Computed values

r²SCAN+rVV10 predicts that Ta_3 on Ru(0001)-(2×2)-O (0.25 ML, hcp sites) (energetically lowest form found, including reactive binding to the surface) (remark: it reacts with the surface, and a lower structure may well be missing; the slab's magnetism may be an artefact) has a shortest Ta-Ta distance within the cluster of 3.12 Å, a shortest distance to a surface O atom of 1.82 Å, a net Bader charge on the cluster of 5.67 e, a net Hirshfeld spin moment on the cluster of 0.0 μB and an adhesion energy against the free cluster frozen in this shape (positive if bound) of 26.54 eV.

r²SCAN+rVV10 gives Ta_5 adsorbed on F-covered α-cristobalite SiO₂(101) (4.9 F/nm²) (energetically best mounded or standing shape) (remark: the program warned about an electronic state) a shortest Ta-Ta distance within the cluster of 2.49 Å, a shortest distance to a surface O atom of 2.21 Å, a net Bader charge on the cluster of 1.29 e, a net Hirshfeld spin moment on the cluster of 1.0 μB and an adhesion energy against the free cluster frozen in this shape (positive if bound) of 2.54 eV.

r²SCAN+rVV10 predicts that a 3-atom Ta cluster on monolayer MoS2 (lowest heaped or upright form) has a shortest Ta-Ta distance within the cluster of 2.56 Å, a shortest distance to a surface S atom of 2.30 Å, a net Bader charge on the cluster of 1.86 e, a net Hirshfeld spin moment on the cluster of 1.0 μB and an adhesion energy against the free cluster frozen in this shape (positive if bound) of 4.82 eV.